Formula & Case & Theory & Remark & Fermi level position above the In$_{0.5}$Ga$_{0.5}$As VBM where the stable charge state changes between 0 and -1 [eV] & Trap depth below the In$_{0.5}$Ga$_{0.5}$As conduction band edge, 0/-1 transition [eV] & Defect level (0/-1) above E$_V$ of a-Al$_2$O$_3$ [eV] & (0/-1) charge transition level below the CBM of amorphous Al$_2$O$_3$ [eV] \\
\hline
interstitial H near the interface of Al2O3 on cation-terminated In0.5Ga0.5As(001) & 0.6 Å into the amorphous Al2O3 from interface 1, the upper cation-terminated (001) face of In0.5Ga0.5As against Al2O3, bonded to 1 O at charge +1, bonded to 1 O at charge -1 & HSE06 & one site in one model; one charge is only metastable; includes a wider rearrangement of the stack; the H stays a proton, with its electrons on the stack's own atoms; not converged with the cell's size; this method missed its lab check & 0.69 & -0.17 & 3.03 & 2.41 \\